DFT results

HSE06 on r2SCAN geometries run on amorphous InGaZnO4 of low density (5.53 g/cm³), O atom (bonded to 1 In, 1 Ga and 1 Zn at 1.82 to 2.05 Å), defect-free, quenched sample 2 (remark: such values missed their lab check; a learned potential made the glass) finished: nuclear quadrupole coupling constant C_Q of ¹⁷O = 4.86 MHz